Calculated properties

Within r²SCAN, HfZnIn in P-6m2 is found to have a volume-normalized absorption cross section of a small nanosphere in water (400–700 nm) of 12 μm²/μm³ and a volume-normalized absorption cross section of a small nanosphere in water (700–1350 nm) of 5.1 μm²/μm³.

Within r2SCAN+U, NaNi2P3O10 in P2_1/m is found to have a largest local spin moment inside an integration sphere of 1.75 μB, an average spin splitting within 1 eV below the valence band maximum of 0.015 eV, an average spin splitting within 1 eV above the conduction band minimum of 0.002 eV and a ΔE (lowest non-altermagnetic order minus lowest altermagnetic order) of 0.0 meV per magnetic atom.